[harmonic transition-state theory on RPBE//rev-vdW-DF2] reaction Ru(dmpd)2* → Ru(dmpd)* + dmpd* on Ru(0001), dmpd: 2,4-dimethylpentadienyl (remark: the saddle is mainly another motion than the bond's breaking; further bonds break past the saddle; the reactant is unbound in this method, so this means little): log10 of the forward rate constant in s⁻¹ at 200 °C = 2.3, log10 of the forward rate constant in s⁻¹ at 300 °C = 4.2, log10 of the forward rate constant in s⁻¹ at 400 °C = 5.6
[harmonic transition-state theory on optB88-vdW//rev-vdW-DF2] reaction MoCp(CO)2(NO)* → MoCp(CO)(NO)* + CO* on Mo(110) (remark: the same calculation in rev-vdW-DF2 missed its lab check on barriers; it probably has a faster way to split): log10 of the forward rate constant in s⁻¹ at 200 °C = 7.6, log10 of the forward rate constant in s⁻¹ at 300 °C = 8.6, log10 of the forward rate constant in s⁻¹ at 400 °C = 9.3, lg(k_rev/s⁻¹) at 300 °C, site-normalised, unit coverages = 6.5, reactive sticking coefficient at 300 °C (log10) = 0.0